Simulation summary

With transition-state theory on optB88-vdW//r2SCAN+rVV10, we obtain for tricarbonyl(trimethylenemethane)ruthenium adsorbed on a full inhibitor layer of aniline (bound by aniline → C6H6N* + H*; 1.4 per nm²), less one molecule per cell, on dehydrated amorphous SiO2 with 1.4 free OH groups per nm² and strained, exposed Si atoms (A = 1.45 nm², P = 10 Pa) (remark: not checked against measurements; one patch of a glass that a learned potential made; the slab has a lower form; with estimated vibrations) a lg θeq for molecular adsorption at 250 °C, with no reactions considered of -6.4.